## (Y, V) co-doped monoclinic Hf$_{0.5}$Zr$_{0.5}$O$_2$ (P21/c) with 9.38% Y and 9.38% V on the cation sites, stress-free, Hf$_{13}$Zr$_{13}$Y$_3$V$_3$O$_{64}$ SQS supercell, one configuration
r2SCAN+rVV10 results
effective coordination number of V: 4.4
mean bond length of V: 1.819 Å
effective coordination number of O: 3.1
mean bond length of O: 2.083 Å